Computed values

RePd9 [P-6m2] / PET-OMat-S (machine-learned potential) / shear modulus (Hill average) 45.94 GPa / Young's modulus (Hill average) 126.6 GPa / elastic constant C11 251.3 GPa / elastic constant C12 155.9 GPa / elastic constant C13 116.7 GPa / elastic constant C33 274.8 GPa
LuInGa2O6 [P-3m1] / SevenNet-l3i5 (machine-learned potential) / shear modulus (Hill average) 73.17 GPa / Young's modulus (Hill average) 191.5 GPa / elastic constant C11 250.1 GPa / elastic constant C12 123.5 GPa / elastic constant C13 127.8 GPa / elastic constant C33 245.4 GPa
Sc4C3 [R-3m] / PET-OMat-S (machine-learned potential) / shear modulus (Hill average) 40.42 GPa / Young's modulus (Hill average) 108.8 GPa / elastic constant C11 168.9 GPa / elastic constant C12 102.7 GPa / elastic constant C13 85.40 GPa / elastic constant C33 174.4 GPa
LuNbO4 [Cmmm] / SevenNet-0 (machine-learned potential) / shear modulus (Hill average) 72.58 GPa / Young's modulus (Hill average) 190.8 GPa / Poisson's ratio (Hill average) 0.315 / longitudinal speed of sound in a polycrystal 6.195 km/s / transverse speed of sound in a polycrystal 3.222 km/s / elastic Debye temperature 454.9 K
EuGa3Al [I4mm] / SevenNet-0 (machine-learned potential) / shear modulus (Hill average) 10.27 GPa / Young's modulus (Hill average) 28.87 GPa / elastic constant C11 58.98 GPa / elastic constant C12 41.38 GPa / elastic constant C13 46.62 GPa / elastic constant C33 80.35 GPa
In7GaTeSe7 [P3m1] / PET-MAD-S 1.6+D3(BJ) (machine-learned potential) / shear modulus (Hill average) 15.37 GPa / Young's modulus (Hill average) 39.12 GPa / elastic constant C11 68.00 GPa / elastic constant C12 22.68 GPa / elastic constant C13 12.75 GPa / elastic constant C33 38.73 GPa
PFeNi2O6 [R3] / MACE-MPA-0 (machine-learned potential) / shear modulus (Hill average) 98.96 GPa / Young's modulus (Hill average) 256.6 GPa / elastic constant C11 367.1 GPa / elastic constant C12 147.0 GPa / elastic constant C13 133.6 GPa / elastic constant C33 334.1 GPa
SnGeSeTe [P4/mmm] / PET-MAD-S 1.6 (machine-learned potential) / shear modulus (Hill average) 28.51 GPa / Young's modulus (Hill average) 71.06 GPa / elastic constant C11 85.84 GPa / elastic constant C12 48.19 GPa / elastic constant C13 9.50 GPa / elastic constant C33 114.1 GPa
Rb4IrAuC4 [P-3m1] / MACE-MPA-0 (machine-learned potential) / shear modulus (Hill average) 15.68 GPa / Young's modulus (Hill average) 41.12 GPa / elastic constant C11 39.47 GPa / elastic constant C12 18.59 GPa / elastic constant C13 5.99 GPa / elastic constant C33 268.4 GPa
half-Heusler YPdSb / r²SCAN / shear modulus (Hill average) 47.60 GPa / Young's modulus (Hill average) 122.5 GPa / elastic constant C11 154.5 GPa / elastic constant C12 66.63 GPa / elastic constant C44 50.22 GPa
ordered AlP0.5As0.5 [R3m], on the lattice of Ga2PAs / GFN1-xTB (tight binding) / shear modulus (Hill average) 29.29 GPa / Young's modulus (Hill average) 72.45 GPa / elastic constant C11 90.34 GPa / elastic constant C12 27.71 GPa / elastic constant C13 20.04 GPa / elastic constant C33 96.51 GPa
wurtzite BeSe [P63mc] / GGA-PBEsol / shear modulus (Hill average) 52.85 GPa / Young's modulus (Hill average) 129.7 GPa / energy relative to the zinc blende structure 5.30 meV/atom / Poisson's ratio (Hill average) 0.227 / longitudinal speed of sound in a polycrystal 5.890 km/s
Sn2HfSiO8 [Cmm2] / MACE-MPA-0 (machine-learned potential) / shear modulus (Hill average) 107.7 GPa / Young's modulus (Hill average) 274.5 GPa
Al2NP [R3m] / GGA-PBEsol / shear modulus (Hill average) 45.26 GPa / Young's modulus (Hill average) 119.6 GPa / elastic constant C11 164.1 GPa / elastic constant C12 71.84 GPa / elastic constant C13 73.58 GPa / elastic constant C33 253.4 GPa
HfSiC2 [P3m1] / PET-MAD-S 1.6 (machine-learned potential) / shear modulus (Hill average) 74.64 GPa / Young's modulus (Hill average) 195.1 GPa / elastic constant C11 303.3 GPa / elastic constant C12 95.74 GPa / elastic constant C13 89.14 GPa / elastic constant C33 367.7 GPa
Co2CuAl3 [C2/m] / EAM (force field) (remark: doubtful: it relaxed to a cell whose proportions differ from the given one's by over 8%) / shear modulus (Hill average) 38.10 GPa / Young's modulus (Hill average) 100.5 GPa
zinc-blende aluminium arsenide [F-43m] / GFN1-xTB (tight binding) / shear modulus (Hill average) 27.50 GPa / Young's modulus (Hill average) 72.47 GPa / energy relative to the P63/mmc structure 40.77 meV/atom [measured: shear modulus 42.4 GPa, Young's modulus 116 GPa]
indium monoantimonide [F-43m], on the lattice of GaSb / DFT-LDA / shear modulus (Hill average) 19.12 GPa / Young's modulus (Hill average) 54.16 GPa / elastic constant C11 123.4 GPa / elastic constant C12 100.6 GPa / elastic constant C44 26.99 GPa [measured: unstrained InSb (zincblende, F-43m): shear modulus 24.2 GPa (isotropic polycrystal average), Young's modulus 61.9 GPa (isotropic polycrystal average)]
CsCl-type TiZn / DFT-LDA / shear modulus (Hill average) 54.79 GPa / Young's modulus (Hill average) 145.4 GPa / elastic constant C11 163.0 GPa / elastic constant C12 128.8 GPa / elastic constant C44 113.2 GPa / Poisson's ratio (Hill average) 0.327
Pt2Ni3Cu5 [C2/m] / PET-OMat-S (machine-learned potential) / shear modulus (Hill average) 71.08 GPa / Young's modulus (Hill average) 188.9 GPa / Poisson's ratio (Hill average) 0.329 / longitudinal speed of sound in a polycrystal 4.828 km/s / transverse speed of sound in a polycrystal 2.439 km/s / elastic Debye temperature 352.8 K
HfSn2GeO8 [Pm] / SevenNet-l3i5 (machine-learned potential) / shear modulus (Hill average) 42.68 GPa / Young's modulus (Hill average) 117.2 GPa / Poisson's ratio (Hill average) 0.372 / longitudinal speed of sound in a polycrystal 5.749 km/s / transverse speed of sound in a polycrystal 2.593 km/s / elastic Debye temperature 366.2 K
Ni3Sn2Sb2 [C2/m] / PET-OMat-S (machine-learned potential) / shear modulus (Hill average) 39.18 GPa / Young's modulus (Hill average) 103.3 GPa / Poisson's ratio (Hill average) 0.318 / longitudinal speed of sound in a polycrystal 4.171 km/s / transverse speed of sound in a polycrystal 2.155 km/s / elastic Debye temperature 271.7 K
antifluorite dilithium sulfide [Fm-3m] / GGA-PBE / shear modulus (Hill average) 33.17 GPa / Young's modulus (Hill average) 78.35 GPa / elastic constant C11 84.35 GPa / elastic constant C12 19.20 GPa / elastic constant C44 33.58 GPa
germanium-III / GGA-PBE / shear modulus (Hill average) 42.45 GPa / Young's modulus (Hill average) 100.0 GPa / energy relative to the lonsdaleite structure 116.7 meV/atom / Poisson's ratio (Hill average) 0.178 / Vickers hardness (empirical estimate) 6.409 GPa [measured: Ge (Fd-3m): shear modulus 54.8 GPa, Poisson's ratio 0.28; Ge (diamond, Fd-3m): Young's modulus 136 GPa (isotropic polycrystal average), Vickers hardness 780 kgf/mm²]
zinc metasilicate [R32] / GGA-PBEsol / shear modulus (Hill average) 87.37 GPa / Young's modulus (Hill average) 232.8 GPa / elastic constant C11 367.1 GPa / elastic constant C12 219.3 GPa / elastic constant C13 119.2 GPa
CoNiCu2 [P4mm] / EAM (force field) / shear modulus (Hill average) 64.06 GPa / Young's modulus (Hill average) 166.3 GPa / elastic constant C11 251.9 GPa / elastic constant C12 53.37 GPa / elastic constant C13 111.7 GPa / elastic constant C33 177.6 GPa
tantalum(III) nitride [P6_3/mmc] / PET-OMat-S (machine-learned potential) / shear modulus (Hill average) 177.5 GPa / Young's modulus (Hill average) 455.8 GPa / elastic constant C11 581.6 GPa / elastic constant C12 241.2 GPa / elastic constant C13 234.8 GPa / elastic constant C33 574.0 GPa [measured: TaN (hcp): Young's modulus 575.6 GPa]
ordered Sn0.5Ge2.5N4 [R-3m] / MACE-MPA-0 (machine-learned potential) / shear modulus (Hill average) 128.3 GPa / Young's modulus (Hill average) 315.1 GPa / elastic constant C11 388.8 GPa / elastic constant C12 117.8 GPa / elastic constant C13 84.16 GPa / elastic constant C33 388.4 GPa
In2Ga5As7 [Cm], Cm order with 48% unlike pairs / PET-MAD-S 1.6 (machine-learned potential) / shear modulus (Hill average) 35.62 GPa / Young's modulus (Hill average) 89.13 GPa
PdCo3 [Pmmm] / EAM (force field) / shear modulus (Hill average) 55.15 GPa / Young's modulus (Hill average) 149.8 GPa / Poisson's ratio (Hill average) 0.358 / longitudinal speed of sound in a polycrystal 5.104 km/s / transverse speed of sound in a polycrystal 2.398 km/s / elastic Debye temperature 348.5 K
TiBiAl2O6 [R3] / SevenNet-0 (machine-learned potential) / shear modulus (Hill average) 67.76 GPa / Young's modulus (Hill average) 177.0 GPa / elastic constant C11 279.3 GPa / elastic constant C12 135.8 GPa / elastic constant C13 87.58 GPa / elastic constant C33 214.8 GPa
CuPt-ordered GaP0.5As0.5 / GGA-PBEsol / shear modulus (Hill average) 48.04 GPa / Young's modulus (Hill average) 119.2 GPa / elastic constant C11 148.9 GPa / elastic constant C12 44.95 GPa / elastic constant C13 35.97 GPa